First-principles data

* free-standing (111) slab of monoclinic (P21/c) HfO2 with 10 cation layers, without adsorbed species: r2SCAN+rVV10 (remark: not checked against measurements) separation of cation layers 1 and 2 (layer 1 outermost, mean of the two faces) 2.803 angstrom, separation of cation layers 2 and 3 (layer 1 outermost, mean of the two faces) 2.814 angstrom, separation of cation layers 3 and 4 (layer 1 outermost, mean of the two faces) 2.812 angstrom, separation of cation layers 4 and 5 (layer 1 outermost, mean of the two faces) 2.810 angstrom, separation of cation layers 5 and 6 (layer 1 outermost, mean of the two faces) 2.810 angstrom
* interstitial H near the interface of Al2O3 on Al0.25Ga0.75N(0001), 5.0 Å into the amorphous Al2O3 from interface 1, the Ga face, (0001), of Al0.25Ga0.75N against Al2O3, bonded to 1 O at charge +1, bonded to 2 Al at charge -1: TASK (remark: one site in one model; its depth differs with its charge; the same calculation in HSE06 missed its lab check) (+1/-1) charge transition level above the VBM of Al0.25Ga0.75N 2.59 eV
* surface reaction Al(CH3)2Cl_ads → Al(CH3)Cl_ads + CH3_ads over Rh(111): harmonic transition-state theory on RPBE//rev-vdW-DF2 (remark: it probably has a faster way to split) log10 of the forward rate constant in s⁻¹ at 200 °C 12.1, log10 of the forward rate constant in s⁻¹ at 300 °C 12.1, log10 of the forward rate constant in s⁻¹ at 400 °C 12.2, log10 of the reverse rate constant in s⁻¹ at 300 °C, per site at unit coverages 9.2, base-10 logarithm of the reactive sticking coefficient at 300 °C -0.6
* dissociation of adsorbed BBB into adsorbed B2 and B on the Ni/Si-terminated NiSi(111) surface: harmonic transition-state theory on rev-vdW-DF2 (remark: this method missed its lab check on barriers; the saddle has no imaginary mode on a rigid slab; the barrier may be too low, as DFT didn't follow the whole path) log10 of the reverse rate constant in s⁻¹ at 300 °C, per site at unit coverages 3.3
* gas-phase reaction SiMe3(CF3) → SiMe2(CF3) + Me: PBE0-D3(BJ) BDE at 298 K 378.7 kJ/mol, ΔrS(298 K, 1 bar) 173 J/(mol K)
* α-In2Se3-type In2S3 monolayer, at +4% biaxial strain, in a form with sixfold metals and the middle anion centred (AbCaB), on the polar form's lattice: HSE06 on r2SCAN+rVV10 geometries (remark: not checked against measurements) total-energy difference E − E(polar) 315.61 meV per 5-atom cell
* single Ni atom on freestanding pristine monolayer 1H-WSe2: rev-vdW-DF2 on r2SCAN+rVV10 geometries (remark: not checked against measurements) ΔE‡ for passage through the sheet, relative to the landing site 1.48 eV
* Ga-substituted wurtzite Al0.75Sc0.25N (16.7% cation-site substitution), (0001)-oriented film at +3% biaxial strain, single Al28Sc12Ga8N48 special quasirandom structure, monodomain: r2SCAN+rVV10 (remark: this method missed its lab check) d33,f (clamped film, out-of-plane) 14.89 pm/V
* amorphous InGaZnO4 with a low mass density of 4.75 g cm⁻³, O atom (bonded to 2 In and 1 Ga at 1.84 to 2.14 Å), defect-free quenched configuration #1: r2SCAN with semicore states (remark: such values missed their lab check; a learned potential made the glass) oxygen-17 quadrupolar coupling C_Q 4.43 MHz
* amorphous In-Ga-Zn oxide (In:Ga:Zn = 10:1:1), In atom (bonded to 5 O and 1 H; to 5 O without the defect; 1.99 Å from the defect) at an O vacancy holding one H (charge -1; as H on metal; the missing O was bonded to 4 In; nearest metals In at 2.2 Å, In at 2.4 Å, In at 2.5 Å, In at 2.6 Å and In at 2.6 Å): LAK on r2SCAN geometries (remark: such values missed their lab check, which had only other elements; a learned potential made the glass; it may ionize in a larger cell; metals trap two of the electrons, and in HSE06 such forms are almost never as stable as charge +1; the sign means little, as η is near 1) ¹¹⁵In C_Q -153 MHz
* gas-phase reaction Mo(N(CH3)2)4 → Mo(N(CH3)2)3 + N(CH3)2: a collision-limit estimate on CCSD(T)//PBE0-D3(BJ) with Lindemann falloff (remark: not checked against measurements; the products need a change of spin) decadic logarithm of the maximum rate coefficient in s⁻¹ at 300 °C in 100 Pa of N2 -6.4
* CH3NH2 surface species on tetragonal MoSi2(110) with Mo and Si in the outermost layer: detailed balance with unit sticking on r2SCAN+rVV10//rev-vdW-DF2 (remark: the same calculation in rev-vdW-DF2 missed its lab check on binding energies) desorption rate constant at 200 °C, log10(k/s⁻¹) 2.4, desorption rate constant at 300 °C, log10(k/s⁻¹) 4.8, desorption rate constant at 400 °C, log10(k/s⁻¹) 6.5
* hexagonal KSn2 [P63/mmc, no. 194], relaxed using the r2SCAN functional: PBEsol + Boltzmann transport with a constant mean free path (remark: the same calculation in r2SCAN missed its lab check) ordinary low-field Hall coefficient R_H for B ∥ a at 295 K (negative for electrons) -0.022 ×10⁻¹⁰ m³/C, normal Hall coefficient at 295 K in a weak magnetic field parallel to c (negative for n-type conduction) -4.53 ×10⁻¹⁰ m³/C, direction-averaged ordinary low-field Hall coefficient R_H at 295 K (negative for electrons) -1.52 ×10⁻¹⁰ m³/C
* clean ruthenium (0001) surface, reaction HfCp(NMe2)3 → Hf(C5H5)(NMe2)2* + NMe2* (HfCp(NMe2)3 = (cyclopentadienyl)tris(dimethylamido)hafnium) at a full inhibitor layer of butanal (bound by butanal → C4H7O* + ½ H2; 3.8 per nm²), 1.57 nm² supercell: optB88-vdW//r2SCAN+rVV10 (remark: not checked against measurements; an unconfirmed saddle) apparent activation energy relative to the separated reactants 1.48 eV, reaction barrier from the adsorbed state 2.44 eV, shift of the transition-state energy by the inhibitor, inhibited less uninhibited surface, each at its best site 3.19 eV
* gaseous ZrBr, name: zirconium monobromide: binary-encounter-Bethe (BEB) theory on Hartree-Fock orbitals with an ωB97M-V threshold (remark: not checked against measurements; Hartree-Fock's electronic state may differ from DFT's; a ground state's spin is unsure) total electron impact ionisation cross-section at 8 eV 0.466 Å², total electron impact ionisation cross-section at 10 eV 1.38 Å², total electron impact ionisation cross-section at 12 eV 2.54 Å², total electron impact ionisation cross-section at 15 eV 4.64 Å², total electron impact ionisation cross-section at 20 eV 7.07 Å², total electron impact ionisation cross-section at 30 eV 9.38 Å²
* FeB-type hafnium monosilicide: rev-vdW-DF2 harmonic formation enthalpy at 298 K -0.797 eV atom⁻¹
* CH3C(N)NC(CH2)CHO_ads on copper (111): RPBE//rev-vdW-DF2 (remark: the same calculation in rev-vdW-DF2 missed its lab check) E_form using CH4, H2O, NH3 and H2 gases as references 10.22 eV
* amorphous InZnO_x (In/Zn = 1/1), O atom (bonded to 4 In; to 3 In without the defect; 3.47 Å from the defect) at an O vacancy holding one H (charge +1; as H on metal; the missing O was bonded to 4 In; nearest metals In at 2.1 Å, In at 2.1 Å, In at 2.4 Å, In at 2.5 Å and In at 3.6 Å): DFT (r2SCAN) (remark: such values missed their lab check; a learned potential made the glass) oxygen-17 quadrupolar coupling C_Q 3.13 MHz, η_Q 0.62
* aqueous equilibrium [Sc(H2O)7]³⁺ + Cl⁻ ⇌ [ScCl(H2O)7]²⁺: ωB97M-V/SMD//B3LYP-D4 with no outer waters (remark: this method missed its lab check; the method's mean absolute error on like measurements is 8.1 log units) log10 K_assoc at T = 25 °C 6.4, standard molar Gibbs energy of reaction at 25 °C -36.6 kJ/mol
* wurtzite AlN [P63mc], Al on N's site, charge 0, spin 1, about C3v symmetry, nucleus: Al with 3 N at 1.90 Å and 1 Al at 2.29 Å, 2.29 Å from the atom with the most spin: hybrid DFT (HSE06) (remark: the isotropic part lacks core polarization) aluminum-27 A-tensor principal value closest to zero -18.3 MHz, principal ²⁷Al hyperfine coupling of second-largest magnitude -18.3 MHz, largest-magnitude principal value of the ²⁷Al hyperfine tensor -21.2 MHz
* the reactant complex of the gas-phase ligand exchange Rh(CH2CHCH2)3 + Al(CH3)2Cl → Rh(CH2CHCH2)2Cl + Al(CH2CHCH2)(CH3)2, singlet: PBE0-D3(BJ)//ωB97X-D3(BJ) (remark: not checked against measurements) enthalpy at 298 K with respect to the infinitely separated reactants -50.3 kJ/mol
* Al-doped HfO2/SiO2 gate stack on Si(001), mean line of the regular O atoms inside the amorphous HfO2 in a stack: HSE06 ΔSCF (remark: one small model of the interface; includes this model's interface dipole) ΔBE(O 1s) vs. the interior mean of the a-SiO2 on the channel's top surface -0.98 eV
* an isolated pair of neutral Cl and Sr atoms, lowest electronic state found, spin-unrestricted: scalar-relativistic r2SCAN ⟨S²⟩(R = 1.1 Å) 3.75, ⟨S²⟩(R = 1.2 Å) 0.78, ⟨S²⟩(R = 1.3 Å) 0.76, ⟨S²⟩(R = 1.4 Å) 0.76, ⟨S²⟩(R = 1.5 Å) 0.75, ⟨S²⟩(R = 1.6 Å) 0.75
* MoOCl3 adsorbed on Si-terminated Mo5Si3(110): rev-vdW-DF2 (remark: a bond is so stretched that an adsorbate may be little more than its pieces) d_min(Mo–Si), adsorbate Mo to surface Si 2.44 angstrom, shortest Mo(adsorbate)–Mo(surface) bond length 2.99 angstrom, d_min(Cl–Mo), adsorbate Cl to surface Mo 2.46 angstrom, d_min(O–Si), adsorbate O to surface Si 1.65 angstrom, largest Mo-Cl bond length inside the adsorbate 2.64 angstrom, Mo–O bond length in the adsorbate 2.00 angstrom
* Pca2_1 ZrO2:(La,Ge) with 6.25% La and 3.12% Ge on the cation sublattice and 1.56% charge-compensating V_O on the O sublattice, no applied stress, one quasirandom Zr29La2GeO63 supercell, single-domain homogeneous reversal, Pbcm-mediated, O crossing from one side of the cation planes to the other: DFT-PBEsol (remark: the same calculation in r2SCAN+rVV10 missed its lab check; real films switch at far lower fields) forward intrinsic coercive field (maximum-slope estimate from the switching path) 16.9 MV/cm, backward intrinsic coercive field (maximum-slope estimate from the switching path) 15.4 MV/cm
* Si-doped polar orthorhombic (Pca2_1) ZrO2 with Si on 6.25% of the cation sites and uncompensated vacancies on 3.12% of the O sites, 0 GPa, Zr30Si2O62 quasirandom supercell, single configuration: DFT-PBEsol (remark: not checked against measurements) mean static k value at fixed strain 26.7, ⟨ε_∞⟩ 5.87, ε_a at fixed strain (static, long axis) 21.4, static relative permittivity ε_r along the b axis at constant strain 28.6, ε_cc(0) at fixed strain, c being the polar axis 30.0
* gaseous NiCpF, name: (cyclopentadienyl)fluoronickel: r2SCAN-D4//ωB97X-D3(BJ) (remark: not checked against measurements) vertical IE 8.66 eV, adiabatic ionization energy 8.36 eV, vertical electron affinity 0.90 eV, vertical detachment energy of the anion 1.70 eV
* BHBr2_ads on molybdenum (110): optB88-vdW//rev-vdW-DF2 (remark: the same calculation in rev-vdW-DF2 missed its lab check; some starts fell apart, so it may be short-lived) adsorption energy, with more negative values meaning stronger binding -2.69 eV, ΔE_f (vs. HBr(g), BH3(g), H2(g)) -4.25 eV
* gas-phase dissociation RhMe3 → RhMe2 + CH3: ωB97M-V//ωB97X-D3(BJ) (remark: not checked against measurements) bond strength (BDE, 0 K) 2.38 eV
* amorphous SiO2 with 4.1 OH per nm², full inhibitor layer of CF3COOH (bound by CF3COOH + OH* → C2O2F3* + H2O), 1.45 nm² cell, 3.4 molecules per nm²: optB88-vdW//r2SCAN+rVV10 (remark: r2SCAN+rVV10 missed its lab check on layers' densities and losses; one patch of a glass that a learned potential made; the slab has a lower form) reaction energy per molecule, averaged over the layer 0.04 eV, reaction energy for re-adsorption of the most weakly bound molecule 0.16 eV
* Cu2O(100) with a bridging OH density of 5.6 nm⁻², as a model of the native oxide on Cu, ethanol adsorbed, 1.43 nm² supercell: r2SCAN+rVV10 shortest distance from the molecule's O to the surface's H 1.78 angstrom, shortest distance from the molecule's H to the surface's O 1.92 angstrom, Bader charge of the adsorbate -0.01 e
* Si0.5Ge0.5(100)-(2×1) slab whose dimer atoms each carry one H, reaction Si-H* + BCl3 → Si-BCl2* + HCl (ligand exchange on a hydrogen-ended surface), 1.22 nm² surface cell: ωB97M-V//r2SCAN+rVV10 (remark: not checked against measurements; one random arrangement of the alloy) adsorption energy prior to reaction, negative for binding -0.35 eV, net reaction energy including product desorption, from separated reactants to separated products 0.55 eV, E(adsorbed products) − E(separated reactants), before desorption 0.34 eV, energy of desorption of the gaseous product 0.20 eV